Compound, Symmetry, Theory, Remark, ΔH_f [eV atom⁻¹], expt.
rock-salt InAs, "Fm-3m, #225", DFT (PBEsol), doubtful: it includes the strain energy of another functional's geometry, -0.05, InAs (F-43m): formation enthalpy -57.74 kJ/mol (298 K)
HfZrS2Te2, Pm, DFT (r2SCAN), doubtful: it includes the strain energy of another functional's geometry, -1.41, -